crystal	symmetry	case	functional	remark	result
YPtAl	P-62m	-	hybrid DFT (HSE06)	doubtful: the average over energy may be far from the value at the Fermi level itself, and can even change the other way	DOS near E$_F$ (about ±0.2 eV) 0.486 states/eV per atom
WAl	P6$_3$/mmc	-	DFT (PBEsol)	-	DOS near E$_F$ (about ±0.2 eV) 0.586 states/eV per atom; average electron speed at the Fermi level 6.336 10⁵ m/s; unscreened plasma energy averaged over polarisation directions 6.855 eV; bare in-plane plasma frequency ω$_p$,ab 6.586 eV; c-axis Drude plasma frequency 7.363 eV; bulk resistivity × MFP, directional mean 7.359 10⁻¹⁶ Ω m²
IrCuAl6	P4/mmm	-	DFT (r2SCAN)	-	calculated density 6.033 g/cm3; mean distance to the closest neighbouring atom 2.710 Å; a-axis length 5.438 Å; c-axis length 3.888 Å; mean bond length between the Ir site and its 12 nearest neighbours 2.735 Å
PdPtAgGa	I4/mmm	+2% biaxial strain in the (001) plane, other dimensions held	DFT (r2SCAN)	-	mean distance to the closest neighbouring atom 2.682 Å; minimum first-shell distance around Pd 2.642 Å; first-shell Pd bond distance (max.) 3.111 Å
VAu$_3$	R$\bar{3}$m	-	HSEsol	-	DOS near E$_F$ (about ±0.4 eV) 0.377 states/eV per atom; spin polarisation of the electronic states near the Fermi level 8.81 %; maximum local spin moment 2.727 μB
WVIr2	P4/mmm	-	optB88-vdW	-	volume per atom 15 Å³ per atom
YGe$_2$NbO$_8$	I$\bar{4}$m2	-	DD-RSH-CAM	-	calculated direct band gap 6.101 eV
Heusler NbRu$_2$Al	-	-	AM05	-	DOS near E$_F$ (about ±0.2 eV) 0.085 states/eV per atom